First-principles data

a photovoltaic cell's simulation (drift-diffusion, with HSE06's gap and AMSET on r²SCAN's bands) run on monoclinic Ag2Ga2Se3S in C2, monoclinic finished: cell efficiency under the laser at 405 nm = 33.3 %, fill factor under the laser at 405 nm = 85 %, short-circuit current per watt under the laser at 405 nm = 325 mA/W, open-circuit voltage under the laser at 405 nm = 1.20 V
a photovoltaic cell's simulation (drift-diffusion, with G0W0's gap and AMSET on r²SCAN's bands) run on Li2Mo3S4 in P1, light: 405, lifetime: 1, gap: G0W0, bands: semilocal finished: cell efficiency under the laser at 405 nm = 42.2 %, open-circuit voltage under the laser at 405 nm = 1.48 V, short-circuit current per watt under the laser at 405 nm = 327 mA/W, fill factor under the laser at 405 nm = 87 %
a photovoltaic cell's simulation (drift-diffusion, with HSE06's gap and AMSET on r²SCAN's bands) run on rhombohedral LaGaSe2 in R-3m, rhombohedral, light: 405, lifetime: 1, gap: HSE06, bands: semilocal finished: cell efficiency under the laser at 405 nm = 26.5 %, open-circuit voltage under the laser at 405 nm = 1.00 V, short-circuit current per watt under the laser at 405 nm = 321 mA/W, fill factor under the laser at 405 nm = 83 %
a photovoltaic cell's simulation (drift-diffusion, with HSE06's gap and AMSET on r²SCAN's bands) run on Ga4GeS4 in Pa-3 finished: cell efficiency under the laser at 405 nm = 66.9 %, fill factor under the laser at 405 nm = 88 %, short-circuit current per watt under the laser at 405 nm = 324 mA/W, open-circuit voltage under the laser at 405 nm = 2.34 V
a photovoltaic cell's simulation (drift-diffusion, with HSE06's gap and AMSET on r²SCAN's bands) run on triclinic ordered Sb2Se0.75S2.25 in P-1, triclinic finished: cell efficiency under the laser at 405 nm = 32.7 %, fill factor under the laser at 405 nm = 85 %, short-circuit current per watt under the laser at 405 nm = 327 mA/W, open-circuit voltage under the laser at 405 nm = 1.18 V
a photovoltaic cell's simulation (drift-diffusion, with HSE06's gap and AMSET on r²SCAN's bands) run on Cu4TiS4 in I-42m finished: cell efficiency under the laser at 405 nm = 55.0 %, fill factor under the laser at 405 nm = 89 %, short-circuit current per watt under the laser at 405 nm = 327 mA/W, open-circuit voltage under the laser at 405 nm = 1.88 V
a photovoltaic cell's simulation (drift-diffusion, with HSE06's gap and AMSET on r²SCAN's bands) run on monoclinic SnGe2O6 in C2/c, monoclinic finished: cell efficiency under the laser at 405 nm = 0.00 %
a photovoltaic cell's simulation (drift-diffusion, with HSE06's gap and AMSET on r²SCAN's bands) run on hexagonal ordered Ga0.75Al0.25Se in P63mc, hexagonal finished: cell efficiency under the laser at 405 nm = 31.2 %, fill factor under the laser at 405 nm = 80 %, short-circuit current per watt under the laser at 405 nm = 310 mA/W, open-circuit voltage under the laser at 405 nm = 1.26 V
a photovoltaic cell's simulation (drift-diffusion, with HSE06's gap and AMSET on r²SCAN's bands) run on monoclinic ordered Ga0.75Al0.25N in Pm, monoclinic finished: cell efficiency under the laser at 405 nm = 0.00 %
a photovoltaic cell's simulation (drift-diffusion, with HSE06's gap and AMSET on r²SCAN's bands) run on orthorhombic Na2PtS2 in Cmc21, orthorhombic finished: cell efficiency under the laser at 405 nm = 48.2 %, fill factor under the laser at 405 nm = 86 %, short-circuit current per watt under the laser at 405 nm = 320 mA/W, open-circuit voltage under the laser at 405 nm = 1.76 V
a photovoltaic cell's simulation (drift-diffusion, with G0W0's gap and AMSET on r²SCAN's bands) run on wurtzite GaN in P63mc, light: 405, lifetime: 1, gap: G0W0, bands: semilocal finished: cell efficiency under the laser at 405 nm = 0.00 %
a photovoltaic cell's simulation (drift-diffusion, with HSE06's gap and AMSET on r²SCAN's bands) run on monoclinic Tl4GeS4 in Cc, monoclinic (remark: without piezoelectric scattering) finished: cell efficiency under the laser at 405 nm = 50.0 %, fill factor under the laser at 405 nm = 87 %, short-circuit current per watt under the laser at 405 nm = 322 mA/W
a photovoltaic cell's simulation (drift-diffusion, with G0W0's gap and AMSET on r²SCAN's bands) run on β-gallium sesquiselenide, light: 405, lifetime: 1, gap: G0W0, bands: semilocal finished: cell efficiency under the laser at 405 nm = 56.1 %, open-circuit voltage under the laser at 405 nm = 1.96 V, short-circuit current per watt under the laser at 405 nm = 324 mA/W, fill factor under the laser at 405 nm = 88 %
a photovoltaic cell's simulation (drift-diffusion, with HSE06's gap and AMSET on r²SCAN's bands) run on orthorhombic dirubidium tetrathiomolybdate (Rb2MoS4) in Pnma, orthorhombic finished: cell efficiency under the laser at 405 nm = 52.4 %, fill factor under the laser at 405 nm = 88 %, short-circuit current per watt under the laser at 405 nm = 326 mA/W, open-circuit voltage under the laser at 405 nm = 1.83 V